DFT results

Within DFT-r2SCAN, LiPd2Bi2 (space group Immm) is found to have a net moment of 0.00 μB per atom.
Within DFT-r2SCAN, Pu₃InN (space group Pm3̄m) is found to have a net moment of 3.21 μB per atom.
Within DFT-r2SCAN, Sc₆Te₃Se₂ (space group C2/m) is found to have a net moment of 0.00 μB per atom.
Within DFT-r2SCAN, La₁₈Mn₈GeSb₃₆ (space group C2) is found to have a net moment of 0.00 μB per atom.